Li$_2$SrP$_2$O$_7$ (R32) by r²SCAN => distance to the next valence band 0.00 eV
Fr$_2$Li$_2$P$_2$S$_6$ (C2/m) by r2SCAN+rVV10 => distance to the next valence band 0.21 eV
C$_{12}$H$_{14}$Cl$_2$O$_5$S (P$\bar{1}$) by r2SCAN+rVV10 => distance to the next valence band 0.05 eV
Ca4HfN4 (P-1) by r²SCAN => distance to the next valence band 0.07 eV
C$_{14}$H$_6$K$_2$O$_{18}$Tb$_2$ (P$\bar{1}$) by r2SCAN+rVV10 => distance to the next valence band 0.13 eV
SrHgGeSe$_4$ (Ama2) by r2SCAN+rVV10 => distance to the next valence band 0.12 eV
Rb2MgIBr3 (Immm) by r2SCAN+rVV10 => distance to the next valence band 0.05 eV
C$_{18}$H$_{16}$N$_2$S$_4$ (P2$_1$/c) by r2SCAN+rVV10 => distance to the next valence band 0.00 eV
C$_{10}$H$_{10}$N$_4$O$_8$U (P$\bar{1}$) by r2SCAN+rVV10 => distance to the next valence band 0.01 eV
Li$_3$Y$_3$TiS$_8$ (R$\bar{3}$m) by r²SCAN => distance to the next valence band 0.02 eV
RbAgMoO$_4$ (P2$_1$/m) by r²SCAN => distance to the next valence band 0.00 eV
RbNdGeS$_4$ (P2$_1$/m) by r2SCAN+rVV10 => distance to the next valence band 0.20 eV
Cs3NdAs2O6 (P-3m1) by r²SCAN => distance to the next valence band 0.73 eV
Rb2BaSnO4 (I-4) by r²SCAN => distance to the next valence band 0.00 eV
C$_{10}$H$_{10}$F$_2$S$_2$ (P$\bar{1}$) by r2SCAN+rVV10 => distance to the next valence band 0.11 eV
BaSrBiSbO$_6$ (F$\bar{4}$3m) by r²SCAN => distance to the next valence band 1.38 eV
Ge$_2$ClF$_4$ (P1) by r²SCAN => distance to the next valence band 0.12 eV
beta-GeBr$_4$ by r2SCAN+rVV10 => distance to the next valence band 0.00 eV
alpha-Na$_3$AlH$_6$ by r²SCAN => distance to the next valence band 0.29 eV
Sr$_2$BiScO$_6$ (Fm$\bar{3}$m) by r²SCAN => distance to the next valence band 0.00 eV
Sr4Al6O12Te (I-43m) by r²SCAN => distance to the next valence band 0.00 eV
C$_{18}$H$_{12}$O$_{14}$Y$_2$ (P$\bar{1}$) by r2SCAN+rVV10 => distance to the next valence band 0.28 eV
Ga$_2$(HPO$_3$)$_3$·4H$_2$O (P2$_1$) by r²SCAN => distance to the next valence band 0.00 eV
VF5 (Pnma) by r2SCAN+rVV10 => distance to the next valence band 0.00 eV